DFT results

hybrid DFT (HSE06) predicts that a palladium atom occupying a platinum lattice site (next to 4 Mo and 8 W) in ordered W₁.₅Mo₁.₅Pt (P4mm, no. 99) (1/8 substitution) (remark: doubtful: it includes the strain energy of another functional's geometry) has a substitution energy E_sub of 0.9 eV.

DFT (r2SCAN) predicts that Au substituting for Zn in Ti2TaZn6 (P6/mmm) (1 in 18) has a substitution energy E_sub of -0.2 eV.